Calculated properties

crystal & space group & system & method & remark & result \\
\hline
FeCo$_{2}$Ni & P4/mmm & - & PBE & - & density of states within about 0.2 eV of the Fermi level 0.910 states/eV per atom; mean Fermi velocity 3.306 10⁵ m/s; spin polarisation near the Fermi level -64.32 %; largest spin moment on one atom 2.696 μB \\
AuAgB2C2 & P-3m1, No. 164 & - & vdW-DF-cx & - & density of states within about 0.2 eV of the Fermi level 0.239 states/eV per atom \\
D022 VAl$_{3}$ & - & - & LDA & doubtful & density of states within about 0.2 eV of the Fermi level 0.220 states/eV per atom \\
PtNiSi$_{2}$ & Pmn2$_{1}$ & +3% strain along [010], no Poisson relaxation & PBEsol & - & density of states within about 0.2 eV of the Fermi level 0.281 states/eV per atom; uniaxial stress, positive in tension 7.812 GPa \\